a-Si3N4 surface bearing 4.3 NH2 groups and 4.3 NH groups per nm², reaction [C5HF6O2]* + MoO2Cl2 → Cl* + [C5HF6O2]MoO2Cl at a full inhibitor layer of hexafluoroacetylacetone (enol) (bound by Hhfac + NH2* → C5HO2F6* + NH3; 1.7 per nm²), less one molecule per cell,, simulation cell cross-section 1.16 nm² by optB88-vdW//r2SCAN+rVV10 (remark: not checked against measurements; its edge-sharing tetrahedra may be unusually reactive; one patch of a glass that a learned potential made; the slab has a lower form) => TS energy relative to separated reactants 1.17 eV, transition-state energy relative to the adsorbed state 2.38 eV, energy change of reaction from isolated reactants to adsorbed products -0.34 eV, E(separated products) − E(separated reactants) 0.63 eV
B substituting for one Cu atom at a depth of 2.5 Å in Cu(110) by r2SCAN+rVV10 on rescaled rev-vdW-DF2 geometries (remark: the same calculation in rev-vdW-DF2 missed its lab check on pure metals; reference state: a whole plane shifted sideways, so it may depend on the slab's size) => segregation energy ΔE_seg referenced to a like site 3.7 Å beneath the surface (negative values favour this site) -0.11 eV
ferroelectric orthorhombic hafnium oxide, Y_Hf defect, total magnetic moment 2 μB for q = +1 and 1 μB for q = 0 by HSE06 (remark: the same atoms are lower as another defect) => configuration-coordinate difference ΔQ between the q = +1 and q = 0 equilibrium geometries 3.12 amu^½ Å, largest single-atom relaxation between charge states +1 and 0 0.20 Å
GeSi3 [P-4m2], Na_i defect, ordered alloy, under the most favorable growth conditions for the defect, Δμ_Na = -0.42 eV relative to the elemental phase by r2SCAN with HSE06 band edges + a hydrogenic model with r2SCAN's band mass (remark: a lower state may be missing; not checked against measurements) => defect formation energy at the valence band maximum (q = 0) 2.15 eV
clean (100) surface of TiN, reaction [C5H4N]* + MoCl5 → Cl* + [C5H4N]MoCl4* at a full inhibitor layer of pyridine (bound by pyridine → C5H4N* + ½ H2; 4.5 per nm²), at a gas pressure of 10 Pa, in a 1.78 nm² simulation cell by transition-state theory on optB88-vdW//r2SCAN+rVV10 (remark: not checked against measurements; a structure isn't fully relaxed; each molecule is taken to wait as the bound ion; from a constrained structure, not a true saddle; its electronic state is in doubt; the adsorbed precursor is ionized, so this holds only at about one per cell; with estimated vibrations) => lg(k/s⁻¹) for the reaction starting from the adsorbed state, 400 °C -18.3
Y in place of Hf paired with a vacancy of O at the 180° domain wall on (100) in polar orthorhombic (Pca21) Hf0.5Zr0.5O2, with the tetragonal pattern reversed and the polar layers in register, cations ordered in planes that alternate along c, charge +1, defect at (0, 0, 0) and (-0.25, -0.25, 0.25) of the non-polar parent's cell, 3-fold O site, one defect per 51 Å² of wall by r2SCAN+rVV10 (remark: not checked against measurements; uncorrected for its images' field, which can attract the wall) => magnitude of the energy change of the defect from one domain to the other 0.007 eV
zirconium nitride [Fm-3m], glide on (110) with slip vector 1/2[1-10], in-plane biaxial strain of +2% (positive = tensile) by r²SCAN => length of the slip vector, b 3.308 Å
gas-phase electron-impact dissociative ionization e + IrF2Cl2 → IrFCl2⁺ + F + 2e by PBE0-D3(BJ)//ωB97X-D3(BJ) (remark: not checked against measurements; a ground state's spin is unsure) => thermochemical onset at 0 K 13.13 eV
rutile TiO2, (101) film clamped to the lattice of WO2, space group P1 by r2SCAN+rVV10 (remark: not checked against measurements) => mean Ti–X distance (X = bonded atom) 1.945 Å, shortest Ti–ligand distance 1.844 Å, effective number of neighbours coordinating titanium 5.2, maximum Ti displacement from the ideal position 0.20 Å, maximum O displacement from the ideal position 0.09 Å
niobium, hydrogen diffusing interstitially, path: the lowest for long-range travel by PBEsol (remark: an unconfirmed saddle) => activation barrier for hopping 0.14 eV
pristine molybdenum (110) substrate, O atom (bonded to C and Si, and to Mo of the surface; one of 2 alike) of intact adsorbed Si(OEt)4, coverage 0.89 × 10¹⁴ cm⁻² by RPBE ΔSCF on r2SCAN+rVV10 geometries (remark: not checked against measurements; partly dissociated, with a bond stretched by over 18%) => core-level O 1s binding-energy shift (relative to O bonded to C and Si in gaseous Si(OEt)4, after adding the adsorbate-free surface's work function) -1.05 eV
hydroxyl-terminated α-Al2O3(0001), 15.3 bridging OH per nm², reaction O-SiMe3* + NH3 → O-H* + SiMe3(NH2) (inhibitor's displacement; following O-H* + SiMe3(NMe2) → O-SiMe3* + HNMe2; the grafted Si is bonded to one O of the surface), periodic surface cell, 1.37 nm² by RPBE//r2SCAN+rVV10 (remark: not checked against measurements) => forward reaction barrier from the adsorbed state 2.15 eV, transition state energy with respect to the isolated reactants 2.08 eV, energy barrier of the reverse surface reaction, from adsorbed products 2.40 eV